Computed values

La4Fe2AlGaC2 (space group No. 139) by DFT (PBEsol) => volume 20.5 Å³ per atom